Simulation summary

| formula | symmetry | system | theory | remark | result |
|---|---|---|---|---|---|
| Ge2ON2 | Cmc21 | hydrogen interstitial (H_i) | r2SCAN with HSE06 band edges | - | charge-state transition level (-/+) referenced to the VBM 3.72 eV; charge-state transition level (-/+) under the CBM 0.71 eV |
| Ni3Yb | R-3m | (10-11) surface plane, terminated by half a plane of Yb over Ni | DFT-r2SCAN | - | outward relaxation of surface Yb atoms relative to the slab center -0.23 Å |
| Cs2UO9P2 | Pmmn | barium substitutional on cesium (Ba_Cs), site 4e at 0.25 0.07 0.48 | r2SCAN with HSE06 band edges | further charges may be stable | number of unpaired spins in charge state +1 0.00; number of unpaired spins in charge state 0 1 |
| chekhovichite (Bi2Te4O11) | - | carbon substitutional on oxygen (C_O), site 4e at 0.24 0.17 0.39 | r2SCAN with HSE06 band edges | - | charge-state transition level (3+/4+) referenced to the VBM 1.76 eV; charge-state transition level (3+/4+) under the CBM 2.30 eV; charge-state transition level (2+/3+) referenced to the VBM 1.97 eV; charge-state transition level (2+/3+) under the CBM 2.10 eV; charge-state transition level (2-/-) referenced to the VBM 2.19 eV; charge-state transition level (2-/-) under the CBM 1.88 eV |
| Mg2C | Fm-3m | silicon substitutional on carbon (Si_C), in the growth that favours it most | r2SCAN with HSE06 band edges | further charges may be stable | energy of formation for net charge 0 with the electron chemical potential at the VBM 1.37 eV |
| Pd25Ge9 | P-3 | (10-10) surface, ending in Pd over Pd and Pd4Ge3 and, on the other side, ending in Pd over 2 Pd | DFT-r2SCAN | - | average surface energy 1.37 J m-2; mean tensile surface stress averaged over in-plane directions 2.4 N/m |
| cotunnite-type BaBrCl | - | (100) surface plane, terminated by Cl over Br, from the bulk band edges | DFT-HSE06 | - | E_vac − E_VBM 8.5 eV |
| Bi4Ge3O12 | I-43d | O vacancy | r2SCAN with HSE06 band edges | further charges may be stable | zero-phonon transition energy for electron capture by the q = +2 defect 2.67 eV; relaxation energy for electron capture in charge state +2 1.81 eV; ⟨ħω⟩ (e⁻ capture, initial q = +2) 17 meV; Huang–Rhys factor S (lower bound, electron capture, q = +2) 103.6; classical activation energy for non-radiative electron capture by a centre of charge +2 0.10 eV; peak photon energy emitted if electron capture by the +2 charge state is radiative 0.86 eV |
| Ca2SeS | R-3m | (10-17) surface, ending in half a plane of S over Ca, from the bulk band edges | DFT-HSE06 | - | CBM depth below vacuum 2.5 eV |
| CoBaF4 | Cc | (100) surface plane, terminated by CoBaF4 over CoBaF4, from the bulk band edges | r2SCAN+U | - | CBM depth below vacuum 1.3 eV |
| antipolar orthorhombic ZrO2 | - | aluminum substitutional on zirconium (Al_Zr) | DD-RSH-CAM | - | charge-state transition level (+/2+) referenced to the VBM 1.73 eV; charge-state transition level (+/2+) under the CBM 4.56 eV; charge-state transition level (-/+) referenced to the VBM 2.28 eV; charge-state transition level (-/+) under the CBM 4.01 eV |
| NbK3Se4 | Pnma | molybdenum substitutional on niobium (Mo_Nb) | r2SCAN+rVV10 with HSE06 band edges | - | number of unpaired spins in charge state +1 0.00; number of unpaired spins in charge state 0 1; number of unpaired spins in charge state -1 2 |
| SrZnSbF | P4/nmm | (101) surface, ending in Sb over ZnF, from the bulk band edges | DFT-r2SCAN | - | E_vac − E_VBM 4.2 eV |
| LaSiBO5 | P31 | germanium substitutional on boron (Ge_B) | DFT-HSE06 | - | charge-state transition level (-/+) referenced to the VBM 3.71 eV; charge-state transition level (-/+) under the CBM 3.46 eV |
| CaSc2O4 | Cmcm | La on Ca's site | r2SCAN with HSE06 band edges | further charges may be stable | number of unpaired spins in charge state +1 0.00; number of unpaired spins in charge state 0 1 |
| IrRuO4 | Cmmm | neutral oxygen vacancy (V_O), site 4i at 0 0.31 0, O-rich | DFT-r2SCAN | - | unrelaxed defect formation energy 4.14 eV; change in total magnetic moment 0.1 Bohr magnetons |
| alpha-W2La2O9 | - | lanthanum vacancy hopping, ion charge: 3, path: the easiest | r2SCAN on a learned potential's paths | - | diffusion barrier 3.03 eV |
| Zr0.5Y0.5Si | Cmcm | random alloy | DFT-r2SCAN | - | ΔHf -0.9 eV/atom |
| zinc blende ZnSe | - | chlorine–vacancy defect pair (Cl_Se–V_Se) | DFT-HSE06 | - | pair binding energy (Cl_Se^+ + V_Se^2+ → (Cl_Se-V_Se)^3+, > 0 is attractive) -0.72 eV |
| Li3TlTiS4 | P-43m | Ti vacancy | r2SCAN+rVV10 with HSE06 band edges | further charges may be stable | full width at half maximum of the emission band at 300 K for electron capture at charge +1 0.49 eV |
| W3B | Cmcm | (010) surface plane, terminated by B over 2 W | DFT-r2SCAN | - | surface energy γ 3.1 J m-2 |
| Zn2SiO4-III | Pnma | Li on Zn's site | DFT-HSE06 | further charges may be stable | charge-state transition level (-/0) referenced to the VBM 0.76 eV; charge-state transition level (-/0) under the CBM 3.95 eV |
| delafossite RhPdO2 | - | (01-12) surface plane, terminated by O over PdRh | DFT-r2SCAN | - | surface energy γ 1.2 J m-2 |
| ZrSi2O6 | C2/c | (11-1) surface plane, terminated by O over Si, from the bulk band edges | DFT-HSE06 | - | E_vac − E_VBM 9.5 eV |
| InGaZnO4 | P2/m | N on O's site next to a vacancy of Zn, an ordered alloy | DFT-r2SCAN | the host may rearrange around N_O–v_Zn(+5); N_O–v_Zn(+5) may not be converged; N_O–v_Zn can rearrange into a lower defect | metastable charge-state transition level (4+/5+) referenced to the VBM 0.10 eV |
| VLaGe3 | P63/mmc | (0001) surface plane, terminated by half a plane of V over LaGe3 | DFT-r2SCAN | - | local magnetic moment of the topmost V atoms 1.97 Bohr magnetons |
| Ti9Se2 | Pbam | dilute limit of Cu doping | DFT-r2SCAN | it replaces Se; with a chemical potential of -2.82 eV for the replaced atom | enthalpy of solution from the pure element 0.16 eV |
| Na2Ba2UO2S4 | P-1 | Ho on Na's site, in the growth that favours it most | r2SCAN with HSE06 band edges | further charges may be stable | energy of formation for net charge +2 with the electron chemical potential at the VBM -2.09 eV; energy of formation for net charge +1 with the electron chemical potential at the VBM -1.00 eV |
| SnGa4O7 | Pmn21 | gallium interstitial (Ga_i) | r2SCAN with HSE06 band edges | further charges may be stable | charge-state transition level (2+/3+) referenced to the VBM 1.41 eV; charge-state transition level (2+/3+) under the CBM 2.49 eV; charge-state transition level (+/2+) referenced to the VBM 2.52 eV; charge-state transition level (+/2+) under the CBM 1.39 eV |
| SnMnSb | Fmmm | (010) surface plane, terminated by half a plane of Sb over Sn | DFT-r2SCAN | - | surface energy γ 0.3 J m-2 |
| Ba2RuF8 | C2/m | (20-1) surface, ending in F over F and Ba, from the bulk band edges | DFT-HSE06 | - | CBM depth below vacuum 5.4 eV |
| Ti8S3 | C2/m | (100) surface, ending in 2 S over Ti | DFT-r2SCAN | - | WF 3.7 eV |